Calculated properties

GaP(110)/TaRuSb(110); r2SCAN+rVV10; work of separation W_sep 1.86 J/m^2; minimum distance across the interface d_min 2.40 Å; interface dipole 0.67 eV
ZrNi3 contact to SiGe(110); r2SCAN with HSE06 band edges (remark: this method failed its lab check); electron barrier height 0.50 eV; hole barrier height 0.54 eV
substitutional Sb on the Si site at the HfSi2(010)/Si(001) interface, 1.69 × 10¹⁴ atoms per square centimeter; r²SCAN (remark: an idealized interface; this method failed its lab check); n-SBH shift relative to the undoped interface -0.05 eV
Os contact to α-Ga2O3(11-20); r²SCAN; interface energy E_int 3.38 J/m^2
film of a-Ga0.6Al0.4O1.5 on ML MoTe2; r2SCAN with hybrid band edges (remark: a learned potential made the glass; this method failed its lab check); CBO (Ga0.6Al0.4O1.5 relative to MoTe2) 0.265 eV; VBO (MoTe2 relative to Ga0.6Al0.4O1.5) 3.745 eV
HfRu(110)/BeSiN2(010) interface; r2SCAN+rVV10 with HSE06 band edges (remark: this method failed a lab check: a barrier's change between two metals on one substrate); electron barrier height 2.79 eV; hole barrier height 3.71 eV
film of Al3Sc(111) on rutile-type TiO2(110); r2SCAN+rVV10; interface spacing 1.23 Å
P42/mnm SnO2(110) on P63/mmc InGaO3(10-12); r2SCAN+rVV10 with HSE06 band edges; VBO (SnO2 relative to InGaO3) -0.39 eV; CBO (SnO2 relative to InGaO3) -0.83 eV
TaIr3 on GaSb(001); r2SCAN with HSE06 band edges (remark: this method failed its lab check); electron barrier height 0.56 eV; hole barrier height -0.02 eV
film of BeTe(110) on Mg2Ge(111); r2SCAN+rVV10 with HSE06 band edges; VBO (BeTe relative to Mg2Ge) -1.99 eV; CBO (BeTe relative to Mg2Ge) -0.03 eV
Nb2Se3(10-1)/BaTiF6(10-10) interface; r2SCAN+rVV10 with HSE06 band edges (remark: this method failed a lab check: a barrier's change between two metals on one substrate); electron barrier height 0.64 eV; hole barrier height 6.00 eV
film of ScN(100) on CaI2(0001); r2SCAN+rVV10 with HSE06 band edges; VBO (ScN relative to CaI2) 2.70 eV; CBO (ScN relative to CaI2) -0.65 eV